Q: What does r²SCAN+U give for ZnNi₂TeO₆ in Pnnm?
A: The mean Bader charge (Zn) is 1.39 e, the mean Bader charge (Ni) is 1.36 e, the mean Bader charge (Te) is 3.42 e and the mean Bader charge (O) is -1.25 e.

Task: estimate the r²SCAN result for Sc₇Co₂S₂ in Imm2.
Answer: mean Bader charge (Sc) 1.29 e, mean Bader charge (Co) -2.84 e and mean Bader charge (S) -1.67 e

Q: What does r²SCAN+rVV10 give for Ba₂CuO₂I in P2₁/m?
A: The mean Bader charge (Ba) is 1.51 e, the mean Bader charge (Cu) is 0.44 e, the mean Bader charge (O) is -1.33 e and the mean Bader charge (I) is -0.79 e.

Task: estimate the r²SCAN result for Sr₂PdP₃ in P2₁/c.
Answer: mean Bader charge (Sr) 1.44 e, mean Bader charge (Pd) -0.57 e and mean Bader charge (P) -0.77 e

Q: What does r²SCAN+rVV10 give for (C2H10N2)Br2 in C2/m?
A: The mean Bader charge (C) is 0.29 e, the mean Bader charge (H) is 0.32 e, the mean Bader charge (N) is -1.13 e and the mean Bader charge (Br) is -0.75 e.

Q: What does r²SCAN+rVV10 give for ordered MoTe₁.₅Se₀.₅ in P-6m2?
A: The mean Bader charge (Mo) is 0.77 e, the mean Bader charge (Te) is -0.32 e and the mean Bader charge (Se) is -0.57 e.

Task: estimate the r²SCAN+rVV10 result for AgC6F5 in Cmcm.
Answer: mean Bader charge (Ag) 0.45 e, mean Bader charge (C) 0.49 e and mean Bader charge (F) -0.68 e

Q: What does r²SCAN give for Cs2Cu2F7 in C2/m?
A: The mean Bader charge (Cs) is 0.94 e, the mean Bader charge (Cu) is 1.50 e and the mean Bader charge (F) is -0.69 e.

Task: estimate the r²SCAN result for Nb₅Ga₂Ge in I4/mcm.
Answer: mean Bader charge (Nb) 0.66 e, mean Bader charge (Ga) -0.97 e and mean Bader charge (Ge) -1.34 e

Task: estimate the r²SCAN+rVV10 result for SrGeBi in Cmcm.
Answer: mean Bader charge (Sr) 1.36 e, mean Bader charge (Ge) -0.93 e and mean Bader charge (Bi) -0.43 e

Q: What does r²SCAN+rVV10 give for C8H8FNO2 in P21/c?
A: The mean Bader charge (C) is 0.31 e, the mean Bader charge (H) is 0.24 e, the mean Bader charge (O) is -1.28 e, the mean Bader charge (N) is -1.18 e and the mean Bader charge (F) is -0.69 e.

Q: What does r²SCAN give for MoNiB2 in P21/m?
A: The mean Bader charge (Mo) is 1.00 e, the mean Bader charge (Ni) is -0.13 e and the mean Bader charge (B) is -0.43 e.

Q: What does r²SCAN give for NiPd₂B in Pmma?
A: The mean Bader charge (Ni) is 0.16 e, the mean Bader charge (Pd) is -0.09 e and the mean Bader charge (B) is 0.02 e.

Task: estimate the r²SCAN result for BaIn₁₁Sn in C2/m.
Answer: mean Bader charge (Ba) 1.28 e, mean Bader charge (In) -0.08 e and mean Bader charge (Sn) -0.34 e

Q: What does r²SCAN+rVV10 give for Rb₈O₅ in C2/m?
A: The mean Bader charge (Rb) is 0.78 e and the mean Bader charge (O) is -1.24 e.

Task: estimate the r²SCAN+U result for Ba₂CaAg₂CuF₁₄ in C2/c.
Answer: mean Bader charge (Ag) 1.56 e, mean Bader charge (Ba) 1.77 e, mean Bader charge (Ca) 1.70 e, mean Bader charge (Cu) 1.46 e and mean Bader charge (F) -0.70 e

Task: estimate the r²SCAN result for MnPt₃Ga in C2/c.
Answer: mean Bader charge (Mn) 1.05 e, mean Bader charge (Pt) -0.63 e and mean Bader charge (Ga) 0.84 e

Q: What does r²SCAN give for Y₃Ni₄ in Immm?
A: The mean Bader charge (Y) is 1.57 e and the mean Bader charge (Ni) is -1.18 e.

Task: estimate the r²SCAN+U result for Ti₈O₁₅ in P1.
Answer: mean Bader charge (Ti) 2.32 e and mean Bader charge (O) -1.24 e

Task: estimate the r²SCAN+rVV10 result for C₆H₇BrN₂O₂ in Fdd2.
Answer: mean Bader charge (C) 0.10 e, mean Bader charge (H) 0.28 e, mean Bader charge (O) -0.51 e, mean Bader charge (N) -0.40 e and mean Bader charge (Br) -0.73 e

Q: What does r²SCAN give for Y₂Ni₃RhGa₄ in P-4m2?
A: The mean Bader charge (Y) is 1.77 e, the mean Bader charge (Ni) is -0.72 e, the mean Bader charge (Rh) is -0.96 e and the mean Bader charge (Ga) is -0.10 e.

Task: estimate the r²SCAN result for CsRbNbF₆ in P-31c.
Answer: mean Bader charge (Cs) 0.94 e, mean Bader charge (Rb) 0.93 e, mean Bader charge (Nb) 2.71 e and mean Bader charge (F) -0.76 e

Task: estimate the r²SCAN result for Sr₂Zn in I4/mmm.
Answer: mean Bader charge (Sr) 0.97 e and mean Bader charge (Zn) -1.94 e

Q: What does r²SCAN give for HfPd₆Ge in Cmmm?
A: The mean Bader charge (Hf) is 1.84 e, the mean Bader charge (Pd) is -0.38 e and the mean Bader charge (Ge) is 0.46 e.